DFT results

| crystal | symmetry | case | theory | remark | result |
|---|---|---|---|---|---|
| CaNiF6 | R-3 | - | DFT-HSE06 | - | volume 13.6 Å³ per atom |
| FeRh4Zn2Sn | P4/mmm | - | MACE-MPA-0 (machine-learned potential) | - | shear modulus (Hill average) 64.81 GPa; Young's modulus (Hill average) 173.5 GPa; elastic constant C11 283.9 GPa; elastic constant C12 94.10 GPa; elastic constant C13 158.3 GPa; elastic constant C33 220.9 GPa |
| 2H-ScCuO2 | P63/mmc | under uniaxial strain of +1.5% in the [0001] direction | MACE-MPA-0 (machine-learned potential) | - | energy relative to the unstrained cell 2.418 meV/atom; uniaxial stress, positive in tension 3.896 GPa |
| C4H5BrN2O | P-1 | at 2 GPa | r²SCAN+D3(BJ) | doubtful | mean electron mass 2.54 electron masses |
| CsCd4Bi3 | P4/mmm | at the lattice parameters of RbCd4Bi3 | DFT-r2SCAN | - | reflectance at 589 nm 50.06 %; refractive index at 589 nm 4.211; extinction coefficient at 589 nm 2.564; refractive index at 193 nm 0.596; extinction coefficient at 193 nm 1.786 |
| WCo3 | P-6m2 | - | PBEsol+DMFT | - | theoretical band gap 0.00 eV |
| ordered In0.125Al0.875As0.875P0.125 | Cm | biaxial ε_∥ = +1.5%, (100) plane | DFT-PBEsol | - | volume 23.7 Å³ per atom |
| Pb2Ge3O8 | C2/m | - | DFT-r2SCAN | doubtful | hole mass (harmonic mean over directions) 0.849 m_e |